HSE06 hybrid DFT predicts that Li2YScTe4 in P2/m has a calculated energy band gap of 1.39 eV.
HSE06 hybrid DFT gives MnBr2Cl in Pnna a calculated energy band gap of 0.33 eV.
HSE06 hybrid DFT gives CsK2PdF5 in P4/mbm a calculated energy band gap of 4.66 eV.
HSE06 hybrid DFT predicts that alpha-TiNBr has a calculated energy band gap of 1.60 eV.
HSE06 hybrid DFT predicts that C8H18N10S2 in P-1 has a calculated energy band gap of 3.33 eV.
HSE06 hybrid DFT predicts that K2B4O5(OH)4 in Pbcn has a calculated energy band gap of 7.03 eV.
r2SCAN meta-GGA gives VW2Al8 in C2/m a calculated energy band gap of 0.00 eV.
HSE06 hybrid DFT gives CoIrAs6 in C2/m a calculated energy band gap of 0.34 eV.